an Ga atom inserted into amorphous Al₃O₃N (charge state q = +1, electron chemical potential at midgap, average over the cells' most stable sites) was studied in PBEsol on r2SCAN geometries (remark: not checked against measurements; a learned potential made the glass), where its solution energy with bulk gallium as the reference state equals 0.96 eV and its solution energy relative to a free Ga atom equals -2.11 eV.
an excess Bi atom dissolved in porous OSG (SiCOH) at two methyl groups per three Si (charge state 0, averaged over the lowest-energy site in each cell) was studied in r2SCAN+rVV10 on r2SCAN geometries (remark: not checked against measurements; the glass is a bond-switching model), where its solution energy with bulk bismuth as the reference state equals 2.21 eV and its solution energy relative to a free Bi atom equals -0.33 eV.
an Zn atom inserted into amorphous HfO₂ (charge state q = +2, electron chemical potential at midgap, average over the cells' most stable sites) was studied in PBEsol on r2SCAN geometries (remark: not checked against measurements; a learned potential made the glass; the glass settled further in some cells), where its solution energy with bulk zinc as the reference state equals -0.20 eV and its solution energy relative to a free Zn atom equals -1.78 eV.
Within PBEsol on r2SCAN geometries, Hf_Ni in NiSi (Pnma) (remark: not checked against measurements) is found to have a solution energy of Hf relative to bulk Hf and bulk Ni of 2.39 eV.
an Li atom inserted into amorphous TiSi₂O₆ (charge state q = +1, electron chemical potential at midgap, average over the cells' most stable sites) was studied in DD-PBE0 on r2SCAN geometries (remark: not checked against measurements; a learned potential made the glass), where its solution energy relative to a free Li atom equals -5.04 eV.
The bound O–vacancy pair, with the vacancy on the Ti site, in Ti₂AlN (P6₃/mmc) (O coordination: 3 Al + 1 Ti, vacancy E_f included, O ref.: H₂O with H₂ evolved, Ti ref.: pure element) was studied in r2SCAN (remark: not checked against measurements), where its solution energy without ZPE correction equals 2.16 eV and its solution energy E_sol including zero-point energy equals 1.95 eV.
Within optB86b-vdW on r2SCAN geometries, Fe_Si in Ni₂Si (Pnma) (remark: not checked against measurements) is found to have a solution energy of Fe relative to bulk Fe and bulk Si of 1.69 eV.
Within optB86b-vdW on r2SCAN geometries, Fe_Zr in ZrSi₂ (Cmcm) (remark: not checked against measurements; may not be converged with the cell's size) is found to have a solution energy of Fe relative to bulk Fe and bulk Zr of 3.26 eV.
One Ne atom in amorphous HfAl2O5 (at one cell's lowest site, centred 2.3 Å from the nearest atom of the undisturbed glass, closest contact Ne to O 2.46 Å) was studied in r2SCAN+rVV10 (remark: not checked against measurements; a learned potential made the glass), where its solution energy E_sol (gas-phase reference, negative = bound) equals 0.45 eV and its zero-point energy (ZPE) contribution to the energy of solution equals 0.04 eV.
Within PBEsol on r2SCAN geometries, an Y atom inserted into amorphous Ti₃₈B₂₅N₃₇ (seeded in the largest open-volume sites and relaxed, site-averaged) (remark: not checked against measurements; a learned potential made the glass) is found to have a solution energy with bulk yttrium as the reference state of -1.48 eV.
Sc_Si in NiSi₂ (Fm3̄m) (element-rich limits at μ_i = μ_i(pure element) or where a vacancy formation energy reaches zero, other compounds neglected) was studied in optB86b-vdW on r2SCAN geometries (remark: not checked against measurements), where its dissolution energy of Sc from bulk Sc (Ni-rich) equals -1.23 eV and its dissolution energy of Sc from bulk Sc (Si-rich) equals -0.74 eV.
Hᵢ in MoSi₂ (I4/mmm) (energetically preferred site, H with 2 Si and 2 Mo neighbors, referenced to H₂ gas) was studied in r2SCAN+rVV10 on rescaled r2SCAN geometries (remark: not checked against measurements), where its solution energy without ZPE correction equals 1.20 eV and its energy of dissolution (r2SCAN ZPVE included) equals 1.28 eV.
One Ar atom in amorphous-phase Na₂Si₂O₅ (site of lowest insertion energy in one supercell, nearest atom of the unperturbed glass 2.35 Å from its center, tightest contact Ar–Na 2.73 Å) was studied in r2SCAN+rVV10 (remark: not checked against measurements; a learned potential made the glass), where its solution energy E_sol (gas-phase reference, negative = bound) equals 0.27 eV and its zero-point energy (ZPE) contribution to the energy of solution equals 0.02 eV.
an B atom inserted into amorphous W₂C (seeded in the largest open-volume sites and relaxed, site-averaged) was studied in RPBE on r2SCAN geometries (remark: not checked against measurements; a learned potential made the glass; the glass settled further at some sites), where its solution energy with bulk boron as the reference state equals -0.19 eV.
Sb_Cu in CuAl₂ (I4/mcm) was studied in PBEsol on r2SCAN geometries (remark: not checked against measurements), where its solution energy of Sb relative to bulk Sb and bulk Cu equals 2.23 eV.
Within RPBE on r2SCAN geometries, Mgᵢ in Ta₄N₃ (I4/mmm) (vacancy-ordered rock-salt structure) (remark: not checked against measurements) is found to have an E_sol(Mg) vs. bulk Mg of 7.69 eV.
Au_Zr in Zr (P6₃/mmc) was studied in r2SCAN (remark: not checked against measurements), where its E_sol(Au) vs. bulk Au equals -0.73 eV.
Geᵢ in Mo₃Si (Pm3̄n) was studied in r2SCAN (remark: not checked against measurements), where its E_sol(Ge) vs. bulk Ge equals 6.56 eV.
Li on Ni's site in Ni3Si (Pm-3m) was studied in PBEsol on r2SCAN geometries (remark: not checked against measurements), where its solution energy of Li relative to bulk Li and bulk Ni equals 0.40 eV.
Co on Al's site in Ni2Al3 (P-3m1) (the lowest of the inequivalent sites, rich limits set by the pure elements or spontaneous vacancies, ignoring other compounds) was studied in r2SCAN (remark: not checked against measurements), where its dissolution energy of Co from bulk Co (Ni-rich) equals 0.71 eV and its dissolution energy of Co from bulk Co (Al-rich) equals 1.77 eV.
Within r2SCAN on r2SCAN+rVV10 geometries, one triplet O2 molecule in amorphous-phase Al₂O₃ (site of lowest insertion energy in one supercell, nearest atom of the unperturbed glass 2.47 Å from its center, tightest contact O–Al 2.40 Å) (remark: not checked against measurements; a learned potential made the glass; the search can miss sites where the gas takes an electron or reacts) is found to have a solution energy E_sol (gas-phase reference, negative = bound) of 1.37 eV.
Within r2SCAN, W_Si in Pd₂Si (P6̄2m) (most favorable crystallographically distinct site, rich conditions limited only by the pure elements or spontaneous vacancies, no other intermetallics or compounds included) (remark: not checked against measurements) is found to have a dissolution energy of W from bulk W (Pd-rich) of 1.59 eV and a dissolution energy of W from bulk W (Si-rich) of 3.67 eV.
Y_Si in TiSi₂ (Fddd) (element-rich limits at μ_i = μ_i(pure element) or where a vacancy formation energy reaches zero, other compounds neglected) was studied in r2SCAN (remark: not checked against measurements), where its dissolution energy of Y from bulk Y (Ti-rich) equals 1.51 eV and its dissolution energy of Y from bulk Y (Si-rich) equals 2.30 eV.
Hf_Si in TiSi (Pnma) (element-rich limits at μ_i = μ_i(pure element) or where a vacancy formation energy reaches zero, other compounds neglected) was studied in optB86b-vdW on r2SCAN geometries (remark: not checked against measurements), where its dissolution energy of Hf from bulk Hf (Ti-rich) equals 2.11 eV and its dissolution energy of Hf from bulk Hf (Si-rich) equals 3.65 eV.